- ZrVIr in Imma, Ir-193 Moessbauer spectrometry: r²SCAN δ_IS (Ir, rel. to Ir metal) 1.77 mm/s
- La2IrPt4Ga3 in P-4m2, Ir-193 Moessbauer spectrometry: r²SCAN δ_IS (Ir, rel. to Ir metal) -0.05 mm/s
- K3MgIr2O9 in P63/mmc, Ir-193 Moessbauer spectrometry: r²SCAN δ_IS (Ir, rel. to Ir metal) 1.15 mm/s
- Sr2IrAuAl4 in Amm2, 193Ir Mössbauer spectrum: r²SCAN δ_IS (Ir, rel. to Ir metal) 1.00 mm/s
- Cs2IrBrCl5 in I4mm, 193Ir Mössbauer spectrum: r2SCAN+rVV10 δ_IS (Ir, rel. to Ir metal) -1.16 mm/s
- Ba3Ir2H12 in P-3m1, 193Ir Mössbauer spectrum: r²SCAN δ_IS (Ir, rel. to Ir metal) 0.47 mm/s
- IrAuZn2 in P4/mmm, 193Ir Mössbauer spectrum: r²SCAN δ_IS (Ir, rel. to Ir metal) -1.70 mm/s
- Rh4Ir2Pt3 in C2/m, Ir-193 Moessbauer spectrometry: r²SCAN δ_IS (Ir, rel. to Ir metal) 0.07 mm/s
- HfFeIrAl in F-43m, Ir-193 Moessbauer spectrometry: r²SCAN δ_IS (Ir, rel. to Ir metal) 0.84 mm/s, quadrupolar splitting for Ir 0.00 mm/s
- Sc5IrAl4 in P4/mmm, Ir-193 Moessbauer spectrometry: r²SCAN δ_IS (Ir, rel. to Ir metal) 1.42 mm/s
- ScIrZnGa in F-43m, Ir-193 Moessbauer spectrometry: r²SCAN δ_IS (Ir, rel. to Ir metal) -0.22 mm/s, quadrupolar splitting for Ir 0.00 mm/s
- AgPdIrO4 in Imma, Ir-193 Moessbauer spectrometry: r²SCAN δ_IS (Ir, rel. to Ir metal) -0.23 mm/s
- SrIrGe2 in Cmcm, Ir-193 Moessbauer spectrometry: r²SCAN δ_IS (Ir, rel. to Ir metal) 0.28 mm/s
- Ir2ZnGe in P4/mmm, Ir-193 Moessbauer spectrometry: r²SCAN δ_IS (Ir, rel. to Ir metal) -1.30 mm/s
- Hf2TaIr in P4/mmm, 193Ir Mössbauer spectrum: r²SCAN δ_IS (Ir, rel. to Ir metal) 1.29 mm/s
- La8IrSn2 in C2/m, Ir-193 Moessbauer spectrometry: r²SCAN δ_IS (Ir, rel. to Ir metal) 2.66 mm/s